DFT results

When the Ge–In0.1875Al0.625Ga0.1875P heterointerface on Ge(110) is calculated with HSE06 + SOC, the valence band discontinuity ΔE_v (positive if higher in Ge) is 1.32 eV, the calculated bandgap of Ge is 0.716 eV and the calculated bandgap of In0.1875Al0.625Ga0.1875P is 2.12 eV.

When the MgSe–GaAsSb (Sb content 75%) heterointerface on InP(110) is calculated with HSE06 + SOC, the valence band discontinuity ΔE_v (positive if higher in MgSe) is -2.60 eV, the calculated bandgap of MgSe is 3.53 eV and the calculated bandgap of GaAs0.25Sb0.75 is 0.669 eV.

When the BiGaO3–NaSbO3 heterointerface on SrTiO3(001) is calculated with a dielectric-dependent hybrid + SOC, the valence band discontinuity ΔE_v (positive if higher in BiGaO3) is 1.70 eV, the calculated bandgap of BiGaO3 is 3.19 eV and the calculated bandgap of NaSbO3 is 3.31 eV.

When the β-Ga2O3–β-(Al0.75In0.25)2O3 heterointerface on β-Al0.5Ga1.5O3(001) is calculated with a dielectric-dependent hybrid + SOC (remark: this method failed a lab check: barrier for holes), the valence band discontinuity ΔE_v (positive if higher in β-Ga2O3) is 0.206 eV.

We ran HSE06 + SOC on the CdZnO (Cd content 25%)–MgZnO (Mg content 37.5%) heterointerface on ZnO(10−10) (remark: this method failed a lab check: barrier for holes) and found that its valence band discontinuity ΔE_v (positive if higher in Cd0.25Zn0.75O) is 0.415 eV.

When the GaAsP (P content 31.25%)–ZnSe heterointerface on Ge(110) is calculated with HSE06 + SOC, the valence band discontinuity ΔE_v (positive if higher in GaAs0.6875P0.3125) is 0.847 eV, the calculated bandgap of GaAs0.6875P0.3125 is 1.51 eV and the calculated bandgap of ZnSe is 2.32 eV.

We ran a dielectric-dependent hybrid + SOC on the BiAl0.75Sc0.25O3–CaGeO3 heterointerface on LaAlO3(001) and found that its valence band discontinuity ΔE_v (positive if higher in BiAl0.75Sc0.25O3) is 1.45 eV, its calculated bandgap of BiAl0.75Sc0.25O3 is 3.27 eV and its calculated bandgap of CaGeO3 is 4.29 eV.

We ran HSE06 + SOC on the In0.3125Ga0.6875As0.8125Sb0.1875–Al0.5Ga0.5As0.375Sb0.625 heterointerface on InP(001) and found that its valence band discontinuity ΔE_v (positive if higher in In0.3125Ga0.6875As0.8125Sb0.1875) is -0.110 eV and its calculated bandgap of In0.3125Ga0.6875As0.8125Sb0.1875 is 0.513 eV.

We ran a dielectric-dependent hybrid + SOC on β-Al0.25In0.25Ga1.5O3/β-Al1.25In0.25Ga0.5O3 on β-Al0.25In0.25Ga1.5O3(−201) (remark: this method failed a lab check: barrier for holes) and found that its valence band discontinuity ΔE_v (positive if higher in β-Al0.25In0.25Ga1.5O3) is 0.264 eV.

When the CaSnO3–PbTiO3 heterointerface on SrHf0.25Ti0.75O3(001) is calculated with a dielectric-dependent hybrid + SOC, the valence band discontinuity ΔE_v (positive if higher in CaSnO3) is -1.88 eV, the calculated bandgap of CaSnO3 is 5.00 eV and the calculated bandgap of PbTiO3 is 2.44 eV.

We ran HSE06 + SOC on the AlGaN (Al content 18.75%)–AlN heterointerface on AlN(0001) (remark: this method failed a lab check: barrier for holes) and found that its valence band discontinuity ΔE_v (positive if higher in Al0.1875Ga0.8125N) is 0.724 eV.

When In0.8125Ga0.1875As/Al0.25Ga0.75As0.3125Sb0.6875 on In0.75Al0.25As(001) is calculated with HSE06 + SOC, the valence band discontinuity ΔE_v (positive if higher in In0.8125Ga0.1875As) is -0.367 eV and the calculated bandgap of In0.8125Ga0.1875As is 0.406 eV.